Computed values

gaseous GaCl2(NH2), name: amidodichlorogallium / ωB97X-D3(BJ) / zero-point energy 0.765 eV / lowest harmonic wavenumber 126 cm-1 / highest harmonic wavenumber 3744 cm-1